First-principles data

* wurtzite aluminium nitride (#186), substitutional P impurity at the Al site, charge -1, spin 1/2, about Cs symmetry, nucleus: Al with 4 N at 1.87 to 1.90 Å, 6.63 Å from the atom with the most spin, mean of 2 alike: PBEsol on HSE06 geometries (remark: this charge is never the stable one) ²⁷Al nuclear quadrupole coupling constant (NQCC) 1.96 MHz, local spin population from Voronoi analysis 0.003 electrons